[HSE] MgZnSe2 [P-4m2, tetragonal], Ru at an interstitial site (Ru_i), atomically ordered alloy (remark: a lower state may be missing; less sure for a partly filled d or f shell; the host's gap may be too narrow; this method missed its lab check): transition level above valence band (+2/+1) = 1.18 eV, transition level below conduction band (+2/+1) = 1.76 eV, transition level above valence band (+1/0) = 1.98 eV, transition level below conduction band (+1/0) = 0.96 eV
[rev-vdW-DF2] surface reaction Ta(NH)I4(ads) → Ta(HI)NI3(ads) on N-terminated ε-TaN(10-11) (remark: this method puts whole depositions too far uphill): reaction energy (each species adsorbed separately) = 1.29 eV
[G0W0@ωB97X-D3(BJ)//ωB97X-D3(BJ)] gaseous Mn(CF3)(CO)4, name: tetracarbonyl(trifluoromethyl)manganese (remark: not checked against measurements): binding energy of occupied level 7 (counted from the highest, with levels of like energy grouped) = 15.2 eV, binding energy of occupied level 8 (counted from the highest, with levels of like energy grouped) = 15.3 eV, binding energy of occupied level 9 (counted from the highest, with levels of like energy grouped) = 16.2 eV, binding energy of occupied level 10 (counted from the highest, with levels of like energy grouped) = 16.2 eV, binding energy of occupied level 11 (counted from the highest, with levels of like energy grouped) = 16.6 eV, binding energy of occupied level 12 (counted from the highest, with levels of like energy grouped) = 17.0 eV
[r2SCAN ΔSCF on r2SCAN+rVV10 geometries] bare GaAs (110) substrate, surface As atom (bonded to 2 Ga, and to O of the adsorbate; 0.2 Å above the adsorbate-free surface's top heavy atom) beside intact adsorbed RuO4, surface coverage 0.74 nm⁻² (remark: its lab check passed, but had no case like this; partly dissociated, with a bond stretched by over 18%; its calibration, in a metal, may not carry over; a bond of the surface opens): core-level As 3d5/2 binding energy (from the vacuum level of the adsorbate-free surface, calibrated to one measured line) = 46.19 eV
[r²SCAN] Ir at the Σ3 (112)[1-10] symmetric tilt grain boundary in bcc Mo, one solute atom per 0.73 nm² (remark: only its sign was checked against measurements): Rice-Wang change in the work of separation per solute atom (negative if embrittling) (solute at its most stable site on either fracture surface) = -0.34 eV, change in the work of separation per area (solute at its most stable site on either fracture surface) = -0.07 J/m²
[r2SCAN on HSE06 geometries] C [Fd-3m], Li on C's site, charge -1, spin 1, about Cs symmetry, nucleus: C with 3 C at 1.49 Å and 1 Li at 1.81 Å, with the most spin, mean of 2 alike (remark: in a test radical the isotropic part was over 25% off the all-electron value): isotropic ¹³C hyperfine coupling a = 72.9 MHz, axial ¹³C hyperfine coupling b (A∥ = a + 2b) = 28.1 MHz
[r2SCAN on r2SCAN+rVV10 geometries] hydroxylated wurtzite ZnO(0001), with 5.6 bridging OH per nm², surface Zn atom (bonded to 3 O, and to S of the adsorbate; 1.4 Å below the adsorbate-free surface's top heavy atom) beside intact adsorbed H2S, coverage 0.92 per nm² (remark: the slab has an unscreened polarization field; at best metastable, as a reacted form is lower; a bond of the surface opens): Bader charge of Zn (ground state) = 1.21 e, Bader charge of Zn (with the core hole, counting its charge) = 1.78 e
[r²SCAN] interstitial hydrogen in amorphous indium tin oxide (In:Sn = 9:1), 153-atom model no. 3, E_F = E_CBM, chemical potential from ½H2 (remark: a learned potential made the glass; the activation energy is too high, to judge by measurements on In-Ga-Zn oxides): lowest formation energy plus long-range migration barrier (charge +1) = -0.31 eV
[r²SCAN] In-Ga-O in the amorphous phase (In:Ga at. ratio 1:1), O atom (bonded to 3 In; 2.70 Å from the defect) at interstitial H (charge -1; as a hydroxyl; nearest metals Ga at 2.6 Å, In at 2.7 Å, In at 2.9 Å, In at 2.9 Å and Ga at 2.9 Å) (remark: such values missed their lab check; a learned potential made the glass; metals trap two of the electrons, and in HSE06 such forms are almost never as stable as charge +1): quadrupole coupling C_Q of ¹⁷O = -3.90 MHz, field-gradient asymmetry η = 0.69
[r²SCAN] ferroelectric orthorhombic HfO2, C replacing O (C_O), 4-fold Hf-coordinated O site, mean distance 2.18 Å, total magnetic moment 0 μB for q = +4 and 1 μB for q = +3, metastable configuration for q = +4 (remark: it has rearranged away from the named sites; this method missed its lab check): transition level above valence band (+4/+3) = 1.59 eV, transition level below conduction band (+4/+3) = 3.34 eV
[TASK] an O vacancy near the interface of orthorhombic Hf0.5Zr0.5O2(100) on amorphous Al2O3, 0.7 Å into the amorphous Al2O3 from interface 1 (remark: one site in one model; shallow levels aren't counted; a lower structure may be missing): stable charge with the Fermi level at the VBM of orthorhombic Hf0.5Zr0.5O2 = 2 e, stable charge with the Fermi level at the CBM of orthorhombic Hf0.5Zr0.5O2 = 0.00 e
[ωB97M-V/SMD//B3LYP-D4] second intermediate in the aqueous cleavage of the Si-Si bond of Si(OH)3-Si(SiH3)3 (a cluster model of silicon) by HF, 3 further explicit waters, etchant at 1 mol/L, associative path; at this point: with the bond broken and a new group on the center: intrinsic atomic orbital charge on the central Si = 2.00 e, intrinsic atomic orbital charge on the leaving Si = -0.55 e, Si-F Wiberg bond order (new bond) = 0.62
[r²SCAN] GaAl7N8 [Cm, monoclinic], vanadium replacing Ga, atomically ordered alloy: local moment on the V atom (charge -1, in its PAW sphere) = 2.35 μB
[DD-r2SCAN] cubic Y2O3, Ge replacing Y (Ge_Y), Y site in a shell of 6 O, mean radius 2.28 Å, charge states +1 and 0 with net moments of 0 μB and 1 μB respectively (remark: one charge is never the lowest (negative U); the host also self-traps holes; such values missed their lab check): vertical emission energy if radiative (hole capture at charge 0) = 2.31 eV
[RPBE at r2SCAN's lattice] GaN, Be at an interstitial site complexed with Ca replacing Ga (Be_i–Ca_Ga), charge +1, C1 but nearly Cs symmetry, local vibrational mode: the highest of 9 found about its light atoms, mainly a stretch of N-Be (remark: further local modes may be missing): harmonic wavenumber = 985 cm-1
[RPBE//rev-vdW-DF2] Al(C2H5)2I adsorbed on Al/Cu-terminated θ-CuAl2 (101) slab (remark: the same calculation in rev-vdW-DF2 missed its lab check on binding energies; a bond is so stretched that an adsorbate may be little more than its pieces): harmonic free energy of adsorption at 10 Pa (200 °C) = 0.73 eV, harmonic free energy of adsorption at 10 Pa (300 °C) = 0.98 eV, harmonic free energy of adsorption at 10 Pa (400 °C) = 1.24 eV